Calculated properties

Within MACE-MPA-0 (machine-learned potential), a neutral K vacancy in K2B2Se7 [P-1] (44-atom cell, from the pure elements) is found to have a defect formation energy of 2.12 eV.
ordered Ga0.25Al0.75Sb [Cc] was studied in HSE06, where its computed widest gap near the Fermi level equals 1.607 eV and its computed gap between filled and empty levels equals 1.607 eV.